First-principles data

NbMoW₅ (Cm) / r²SCAN / calculated density: 16.27 g cm⁻³ / mean nearest-neighbour (NN) spacing: 2.736 Å / mean Mo–neighbor distance (8 nearest neighbors): 2.753 Å / mean W–neighbor distance (8 nearest neighbors): 2.758 Å
PtTiNb₂S₈ (P3m1), point defect W_Nb (site 2 of 2), 1 in 8 / vdW-DF (remark: doubtful: it includes the strain energy of another functional's geometry) / substitutional energy: 1.80 eV
GdCu₂Si₂ (I4/mmm), (100) surface, 5.9 Å film / GGA-PBEsol / total magnetic moment per atom: 1.43 Bohr magnetons per atom
CsCl-type VRu / r2SCAN+rVV10 / density of states within about 0.4 eV of the Fermi energy: 1.524 states/eV per atom